DFT results

When a film, in (100) orientation, of CaAuZn3 (approximately 8 Å thick) is calculated with DFT-r2SCAN (remark: doubtful), the average DOS within approximately ±0.2 eV of the Fermi level is 0.462 states/eV per atom.
We ran optB88-vdW on a (100)-oriented surface of PtSnTe [Pca21] (thickness t = 6.5 Å) and found that its average DOS within approximately ±0.2 eV of the Fermi level is 0.280 states/eV per atom.
When the (100) surface of Pt4Pd3 [Immm] (4.1 Å film) is calculated with BEEF-vdW, the average DOS within approximately ±0.2 eV of the Fermi level is 2.605 states/eV per atom.
We ran r²SCAN+SOC on a (100)-oriented surface of ZrCu2Si2 [I4/mmm] (thickness t = 11.2 Å) and found that its average DOS within approximately ±0.2 eV of the Fermi level is 0.422 states/eV per atom.
We ran DFT-r2SCAN on a (10-10)-oriented surface of TaNi3 [P63/mmc] (thickness t = 8.8 Å) and found that its average DOS within approximately ±0.2 eV of the Fermi level is 0.456 states/eV per atom.
We ran DFT-HSE06 on RuIrPd [P3m1] and found that its average DOS within approximately ±0.2 eV of the Fermi level is 0.798 states/eV per atom.
When a (101)-oriented surface of La3V2N6 [I4/mmm] (thickness t = 11.4 Å) is calculated with r²SCAN+SOC, the average DOS within approximately ±0.2 eV of the Fermi level is 0.267 states/eV per atom.
We ran r²SCAN+SOC on a (110)-oriented surface of Hf3MoRu2 [P4/mmm] (thickness t = 6.8 Å) and found that its average DOS within approximately ±0.2 eV of the Fermi level is 1.033 states/eV per atom.
We ran DFT-HSE06 on AgCu4 [P4/mmm] and found that its average DOS within approximately ±0.2 eV of the Fermi level is 0.238 states/eV per atom.
When Mg2La3In [P4/mmm] is calculated with HISS, the average DOS within approximately ±0.2 eV of the Fermi level is 0.956 states/eV per atom.
When the (100) surface of Zr2AlSi2 [Immm] (3.9 Å film) is calculated with r²SCAN+SOC, the average DOS within approximately ±0.2 eV of the Fermi level is 0.727 states/eV per atom.
We ran HISS on the (110) surface of Mo2IrCo [P4/mmm] (3.8 Å film) (remark: doubtful) and found that its average DOS within approximately ±0.2 eV of the Fermi level is 0.822 states/eV per atom.
We ran DFT-PBEsol on a film, in (0001) orientation, of V3Ru2Fe2 (about 12 Å thick, orientation given in the ordered crystal's axes, with copper in place of the outermost iron) and found that its average DOS within approximately ±0.2 eV of the Fermi level is 1.058 states/eV per atom, its degree of spin polarisation around E_F is -2.76 % and its maximum local spin moment is 1.823 Bohr magnetons.
When a (110)-oriented surface of CrIr [P4/mmm] (thickness t = 5.6 Å) is calculated with PBEsol+SOC (remark: doubtful: the cells may be in different spin or electronic states, so their differences needn't come from the stated change), the average DOS within approximately ±0.2 eV of the Fermi level is 1.334 states/eV per atom.
We ran r²SCAN+rVV10 on a (10-10)-oriented surface of BaLa2Co [P-3m1] (thickness t = 10.5 Å) and found that its average DOS within approximately ±0.2 eV of the Fermi level is 1.118 states/eV per atom.
We ran SCAN+rVV10 on a (110)-oriented surface of WIr2Al [P4/mmm] (thickness t = 6.0 Å) and found that its average DOS within approximately ±0.2 eV of the Fermi level is 0.686 states/eV per atom.
We ran r²SCAN+D3(BJ) on L12 ZrPt3 [Pm-3m] and found that its average DOS within approximately ±0.2 eV of the Fermi level is 0.152 states/eV per atom and its average Fermi velocity is 3.971 10⁵ m/s.
When the (100) surface of TiCuGeSi [P4/nmm] (10.8 Å film) is calculated with DFT (LDA), the average DOS within approximately ±0.2 eV of the Fermi level is 0.667 states/eV per atom.
When a (001)-oriented surface of Rh5NiIn6 [P2/m] (thickness t = 6.8 Å) is calculated with optB88-vdW, the average DOS within approximately ±0.2 eV of the Fermi level is 0.443 states/eV per atom.
When Au5Ag4Zn [P4/mmm] is calculated with r²SCAN+SOC, the average DOS within approximately ±0.2 eV of the Fermi level is 0.245 states/eV per atom.
When the (10-10) surface of Zr3O [R-3c] (8.1 Å film) is calculated with vdW-DF-cx, the average DOS within approximately ±0.2 eV of the Fermi level is 0.790 states/eV per atom.
We ran optB88-vdW on a (0001)-oriented surface of Ta4Mo3 [R-3m] (thickness t = 6.5 Å) (remark: doubtful) and found that its average DOS within approximately ±0.2 eV of the Fermi level is 1.287 states/eV per atom.
We ran optB88-vdW on a film, in (001) orientation, of Mg6Pt5Ag (~14 Å slab cut parallel to the {101} planes of the tetragonal parent structure) and found that its average DOS within approximately ±0.2 eV of the Fermi level is 0.289 states/eV per atom.
We ran DFT-r2SCAN on a (100)-oriented surface of CaPdAgSi2 [I-4m2] (thickness t = 8.4 Å) (remark: doubtful) and found that its average DOS within approximately ±0.2 eV of the Fermi level is 0.466 states/eV per atom.